Crystal  Symmetry  Case  Method  Remark  EA [eV]
Li2O  P42/mnm  (110) slab, 9.1 Å thin film  optB88-vdW  -  0.86
ZnSb2  P43212  (100) slab, 8.9 Å thin film  EV93  -  3.52
ZrGe2O6  P-31m  (10-10) slab, 12.7 Å thin film  HSE06  -  3.62
In3Al2N2P3  Imm2  (100) surface, 7.5 Å film  HSE12s  -  4.08
YAl3O6  -  slab cut parallel to the (100) plane, ca. 10 Å thick, in the ordered crystal's own setting, outermost Al sites occupied by Sc  HSE06  -  1.14
Mg2MnCl6  C2/m  freestanding sheet, 2 layers thick  HSE06  -  2.93
ordered MgGe0.5Si0.5O3  P21/c  (010) slab, 10.1 Å thin film  HISS  -  2.57
MgTi3O6  R-3  (11-20) surface, 7.7 Å film  HSE06  -  3.63
BiSeBr  P63mc  sheet, 1 layer  PBEsol+D3(BJ)  doubtful  4.76
BaSe2S  P-421m  (100) slab, 14.1 Å thin film  r2SCAN  -  3.95
NaAuSe2  P21/c  (100) slab, 13.6 Å thin film  HSE12s+SOC  -  4.27
ordered Cd0.4Zn0.6S0.4Se0.6  Imm2  (100) slab, 8.0 Å thin film  r2SCAN  -  3.89